Computed values

Sr₂HfTiO₆ (No. 87), neutral point defect Hf_{Ti}, 40-atom supercell, referenced to the pure elements; DFT-PBEsol (remark: doubtful); energy of formation -0.67 eV
Li₂CuMoWO₈ (No. 1), neutral point defect V_{Li} (site 1 of 2), 26-atom supercell, referenced to the pure elements; r²SCAN+rVV10 (remark: doubtful: it includes the strain energy of another functional's geometry); energy of formation 5.03 eV
Pt₅InAs (No. 123), neutral point defect Pt_{As}, 28-atom supercell, referenced to the pure elements; MACE-MPA-0 (machine-learned potential); energy of formation 1.92 eV
ordered Sn₀.₇₅Ge₀.₂₅ (No. 115), neutral point defect V_{Ge}, Ge-rich chemical potentials, 32 atoms per supercell, biaxial ε∥ = -1.6% in (001); DFT-PBE; energy of formation 1.29 eV